[r2SCAN] NaMgP [P4/nmm, No. 129]: formation energy = -0.77 eV/atom